Simulation summary

gaseous WF5(NHtBu)⁺, doublet, cation of: (tert-butylamido)pentafluorotungsten by ωB97X-D3(BJ) (remark: the ion is at best metastable) → max. Hirshfeld spin on any one F atom 0.01, Hirshfeld spin population on the tert-butylamido ligand 0.93
atomic S adsorbed on TiN(111), with a full layer of NH in the places of the next N, at an adsorbate coverage of 1.08 per square nanometre by RPBE (remark: an idealized termination; a bond of the surface opens) → shortest S(adsorbate)-Ti(surface) bond length 2.15 Å
CH$_{2}$C* → CH$_{2}$* + C* on Ru(10-11) by harmonic transition-state theory on RPBE//rev-vdW-DF2 → log10 of the forward rate coefficient in s⁻¹ at 200 °C 1.7, log10 of the forward rate coefficient in s⁻¹ at 300 °C 3.7, log10 of the forward rate coefficient in s⁻¹ at 400 °C 5.2, log10(k$_{rev}$/s⁻¹) at 300 °C, per site at unit coverages 0.1
GaEt3 adsorbed on amorphous Al2O3 with 7.2 OH per nm², coverage 0.90 per nm², intact by HSE06-D3//r²SCAN+rVV10 (remark: not checked against measurements; one small patch, and a learned potential made the glass; the surface is metastable, as it has a lower form) → adsorption energy (negative if bound) -1.49 eV
4H-SiC (P63mc), Cr on Si's site, 4H polytype, charge +1, spin 1/2, on the hexagonal site of Si, about C1 symmetry, nucleus: Si with 4 C at 1.87 to 1.91 Å, 3.11 Å from the atom with the most spin by PBEsol on HSE06 geometries → spin-up minus spin-down electron count in the atom's Voronoi cell 0.013 electrons
adsorbate-free W(100), one impact of a neutral 8 eV He atom, incident along the normal, on a line that passes 1.16 Å from W at the top and 1.63 Å from W at the top, slab at 0 K, at the moment of the greatest force on the projectile by PBEsol on r²SCAN geometries (remark: not checked against measurements; one trajectory, not a mean) → P.E. w.r.t. the resting slab and a non-interacting projectile 6.52 eV
boron-doped wurtzite AlN (8.33% of cation sites), (0001) monodomain film, in-plane biaxial strain +2%, a single quasi-random Al$_{44}$B$_{4}$N$_{48}$ configuration by DFT (LDA) (remark: not checked against measurements) → piezoelectric constant e$_{33}$ 2.07 C m⁻², piezoelectric constant e$_{31}$ -0.53 C m⁻², piezoelectric constant e$_{15}$ -0.15 C m⁻², e31,f -1.27 C m⁻²
non-crystalline Ga-Zn oxide of metal composition Ga:Zn = 5:1, O atom (bonded to 2 Ga at 1.77 to 1.79 Å), quenched structure 1, no defects by LAK on r²SCAN geometries (remark: such values missed their lab check; a learned potential made the glass) → NQCC C_Q for ¹⁷O 5.17 MHz